Computed values

Crystal & Space group & System & Functional & Result \\
\hline
S2Se2TiW & P-3m1 & +0.5% (0001) biaxial strain & OFR2 & density of states within about 0.4 eV of the Fermi energy 0.263 states/eV per atom \\
CrNa6S4 & P63mc & magnetic ordering: ferromagnetic & DFT-PBEsol & density of states within about 0.4 eV of the Fermi energy 0.350 states/eV per atom; electron spin polarization in an energy window around EF 99.95 %; highest spin moment of any atom 3.039 Bohr magnetons \\
Au3InSb2 & Cmcm & +2% axial strain in the [100] direction & DFT-PBEsol & density of states within about 0.4 eV of the Fermi energy 0.367 states/eV per atom; strain energy per atom 1.139 meV per atom; tension-positive uniaxial stress 0.859 GPa \\
BaFeO5Sr2 & Immm & magnetic moments reversed on every other (110) plane & WC & density of states within about 0.4 eV of the Fermi energy 0.468 states/eV per atom; electron spin polarization in an energy window around EF -3.17 %; highest spin moment of any atom 2.496 Bohr magnetons \\
niobium(IV) telluride & Pa-3 & - & DFT (LDA) & density of states within about 0.4 eV of the Fermi energy 1.362 states/eV per atom \\
HgPdS4V2 & P312 & - & DFT-PBEsol & density of states within about 0.4 eV of the Fermi energy 0.425 states/eV per atom \\
Co4SiGe & Pmc21 & on the lattice of Ru4SiGe & HSEsol & density of states within about 0.4 eV of the Fermi energy 0.193 states/eV per atom; electron spin polarization in an energy window around EF 28.42 %; highest spin moment of any atom 1.896 Bohr magnetons \\
C2Hf3S2Ti & P-3m1 & 20% unlike-species pairs, P-3m1 ordering & DFT-r2SCAN & density of states within about 0.4 eV of the Fermi energy 0.232 states/eV per atom; energy relative to the P3m1 ordering -0.082 meV per atom \\